Simulation summary

compound & symmetry & case & functional & remark & result \\
\hline
ZnFeO2 & Fdd2 & start: HSE06 & spin-polarised G0W0@HSE06 & - & separation between the conduction band edge and the lowest unoccupied d level in G₀W₀ starting from HSE06 2.98 eV \\
(1 0 0) MoMn$_{5}$C$_{2}$ surface & #65 & - & r2SCAN & - & WF 4.56 eV \\
MgNb$_{2}$RuSe$_{6}$ & #6 & - & r2SCAN+rVV10 & - & net magnetization 0.00 μB per atom \\
Si$_{2}$S$_{5}$ & #2 & - & r2SCAN+rVV10 & - & crystal density 2.08 g/cm3; energy above the convex hull of competing phases 21 meV atom⁻¹; cohesive energy 4.20 eV/atom \\
CuCdO$_{2}$ & #12 & - & r2SCAN+U & - & crystal density 7.26 g/cm3; energy above the convex hull of competing phases 51 meV atom⁻¹ \\
SnIr2O7 & P21/c & - & HSE06+D3 & - & ΔE$_{f}$ -0.84 eV/atom \\
Hg$_{7}$BeSe$_{8}$ & #111 & - & r2SCAN+rVV10 & - & volume per atom 27.1 Å³ per atom \\
HfFeSi$_{2}$ & #71 & - & r2SCAN & - & energy lowering from the most stable collinear to a spiral spin structure 0.0 meV per magnetic atom; canting angle from collinear alignment of the spin spiral's closest spins that rotate relative to each other 0.00 deg; spin-spiral rotation angle per unit length 0 ° per nm \\
Ni$_{2}$Rh$_{2}$O$_{5}$ & #1 & - & r2SCAN+U & - & crystal density 7.43 g/cm3; energy above the convex hull of competing phases 47 meV atom⁻¹ \\
MnFeIn$_{2}$O$_{6}$ & #73 & - & r2SCAN+U & the magnetic order is undecided & net magnetization 0.00 μB per atom \\
ScSi2O6 & P21/m & - & r2SCAN & - & calculated min. direct gap 3.72 eV \\
Be$_{7}$B$_{2}$C$_{3}$ & #186 & - & r2SCANh & - & calculated min. direct gap 1.61 eV; crystal density 2.41 g/cm3 \\
Al$_{2}$Sn$_{3}$N$_{4}$ & #164 & - & r2SCAN+rVV10 & the magnetic order is undecided & net magnetization 0.02 μB per atom \\
ZnGaGeN$_{3}$ & #9 & - & r2SCAN & - & volume per atom 11.4 Å³ per atom \\
(0 1 0) Ni$_{2}$Pd$_{16}$B$_{3}$ surface & #12 & - & r2SCAN & - & surface energy per unit area 1.61 J m-2 \\
Ag$_{2}$CdGeTe$_{4}$ & #113 & - & r2SCAN+rVV10 & - & ΔE$_{f}$ -0.16 eV/atom \\